DFT results

With r2SCAN, we obtain for the (11$\bar{2}$1) surface plane of C40 WAl$_{2}$ (top layer WAl$_{2}$, then WAl$_{2}$ and WAl$_{2}$) a directionally averaged tensile surface stress of 2.7 N/m.

Calculations on the (110) surface plane of KBi$_{2}$CuS$_{4}$ (Cmc2$_{1}$) (top layer S, then K) with r2SCAN yield a directionally averaged tensile surface stress of -0.1 N/m.

With r2SCAN, we obtain for the (010) surface plane of thallium(I) nitrate-III (Pnma) (top layer half a plane of Tl, then O, N$_{2}$O$_{4}$, O, 2 Tl and O) a directionally averaged tensile surface stress of 0.4 N/m.

Calculations on the (0001) surface plane of LaNiSb (P6$_{3}$/mmc) (top layer half a plane of La, then NiSb) with r2SCAN yield a directionally averaged tensile surface stress of -0.1 N/m.

Calculations on the (001) surface plane of TaRuPd$_{2}$ (P4/mmm) (top layer half a plane of Pd, then TaRu) with r2SCAN yield a directionally averaged tensile surface stress of 1.6 N/m.

Calculations on the (001) surface plane of K$_{6}$ZnBi$_{5}$ (Pmmn) (top layer K, then 2 Bi and 2 K) with r2SCAN+rVV10 yield a directionally averaged tensile surface stress of 0.1 N/m.

With r2SCAN, we obtain for the (100) surface plane of BaHg (Pm$\bar{3}$m) (top layer half a plane of Hg, then Ba) a directionally averaged tensile surface stress of -0.2 N/m.

With r2SCAN, we obtain for the (111) surface of Ca3Tl (Fm-3m) (ending in half a plane of Ca over Ca and Tl) a directionally averaged tensile surface stress of 1.7 N/m.

Calculations on the (001) surface of LaFe2Si2 (I4/mmm) (ending in half a plane of La over Si) with r2SCAN yield a directionally averaged tensile surface stress of 1.0 N/m.

With r2SCAN, we obtain for the (100) surface of PrMoO4Br (P-1) (ending in O over O and Br) (remark: 4f levels left out) a directionally averaged tensile surface stress of 0.6 N/m.

Calculations on the (10$\bar{1}$0) surface plane of Y$_{4}$GeN$_{3}$ (P6$_{3}$/mmc) (top layer Y$_{2}$GeN$_{2}$, then Y$_{4}$N$_{2}$) with r2SCAN yield a directionally averaged tensile surface stress of -1.5 N/m.

Calculations on the (100) surface plane of LaAuSb$_{2}$ (P4/nmm) (top layer LaAuSb$_{2}$, then LaAuSb$_{2}$) with r2SCAN+rVV10 yield a directionally averaged tensile surface stress of 0.2 N/m.

Calculations on the (102) surface of Pd4Se (P-421c) (ending in Pd over Se) with r2SCAN yield a directionally averaged tensile surface stress of 1.5 N/m.

With r2SCAN+rVV10, we obtain for the (0001) surface plane of Ba$_{2}$NCl (R$\bar{3}$m) (top layer half a plane of Cl, then Ba) a directionally averaged tensile surface stress of 0.0 N/m.

With r2SCAN, we obtain for the (110) surface plane of CuCrHfS$_{4}$ (Imma) (top layer half a plane of Cu, then S) a directionally averaged tensile surface stress of 0.3 N/m.

Calculations on the (10-11) surface of Ge2Te3 (P-31m) (ending in Te over Ge) with r2SCAN+rVV10 yield a directionally averaged tensile surface stress of 0.0 N/m.

Calculations on the (001) surface plane of TiCuGe (Pnma) (top layer Cu, then Ge) with r2SCAN yield a directionally averaged tensile surface stress of 2.3 N/m.

With r2SCAN, we obtain for the (011) surface plane of Pt$_{2}$GaSn (P2$_{1}$/m) (top layer Sn, then Pt) a directionally averaged tensile surface stress of 2.3 N/m.

With r2SCAN, we obtain for the (001) surface plane of LuZrSb (I4/mmm) (top layer Lu, then Sb) a directionally averaged tensile surface stress of -0.7 N/m.

With r2SCAN, we obtain for the (001) surface plane of Hf$_{3}$CN$_{2}$ (Immm) (top layer HfN, then HfC) a directionally averaged tensile surface stress of 1.7 N/m.

Calculations on the (011) surface plane of YAgHfS$_{4}$ (Imma) (top layer half a plane of Y, then Ag) with r2SCAN yield a directionally averaged tensile surface stress of -0.3 N/m.

Calculations on the (101) surface plane of AgZn$_{2}$GaSe$_{4}$ (I$\bar{4}$2m) (top layer half a plane of Ag, then Se) with r2SCAN yield a directionally averaged tensile surface stress of -0.1 N/m.

With r2SCAN, we obtain for the (010) surface plane of Sr$_{2}$Cu$_{3}$ (Cmcm) (top layer Sr, then Cu) a directionally averaged tensile surface stress of 0.6 N/m.

With r2SCAN+rVV10, we obtain for the (10$\bar{1}$) surface plane of titanium trisulfide (P2$_{1}$/m) (top layer S, then 2 S) a directionally averaged tensile surface stress of 0.2 N/m.

Calculations on the (110) surface of Th6Mg23 (Fm-3m) (ending in half a plane of Mg over 2 Mg) with r2SCAN yield a directionally averaged tensile surface stress of 0.7 N/m.

With r2SCAN, we obtain for the (110) surface plane of lanthanum dititanate (Cmc2$_{1}$) (top layer O, then Ti and O) a directionally averaged tensile surface stress of 1.4 N/m.

With r2SCAN, we obtain for the (100) surface of B2 WMo (Pm-3m) (ending in half a plane of Mo over W) a directionally averaged tensile surface stress of 5.1 N/m.

With r2SCAN, we obtain for the (100) surface plane of NiPt$_{3}$ (P4/mmm) (top layer half a plane of Pt, then NiPt) a directionally averaged tensile surface stress of 1.4 N/m.

Calculations on the (110) surface plane of wurtzite-derived Zn$_{3}$WN$_{4}$ (top layer Zn, then N and Zn) with r2SCAN yield a directionally averaged tensile surface stress of -1.3 N/m.

Calculations on the (110) surface plane of L12 ZrRh$_{3}$ (Pm$\bar{3}$m) (top layer half a plane of Rh, then ZrRh) with r2SCAN yield a directionally averaged tensile surface stress of 1.8 N/m.

Calculations on the (110) surface plane of Y$_{6}$In$_{2}$N (Fm$\bar{3}$m) (top layer 2 Y, then Y$_{2}$In$_{2}$N) with r2SCAN yield a directionally averaged tensile surface stress of 1.0 N/m.

Calculations on the (010) surface plane of Tb$_{2}$Mo$_{3}$Si$_{4}$ (P2$_{1}$/c) (top layer TbMo, then Si) with r2SCAN yield a directionally averaged tensile surface stress of 2.1 N/m.